Computed values

Calculations on PdNi (P-6m2) with MEAM (force field) yield a shear modulus (Hill average) of 66.52 GPa, a Young's modulus (Hill average) of 178.3 GPa, an elastic constant C11 of 294.2 GPa, an elastic constant C12 of 157.3 GPa, an elastic constant C13 of 115.4 GPa and an elastic constant C33 of 306.3 GPa.
Calculations on the ilmenite NaSbO3 (11-20) surface (10.7 Å thick film) with DFT (LDA) (remark: doubtful: it includes the strain energy of another functional's geometry) yield a surface energy of 1.29 J/m².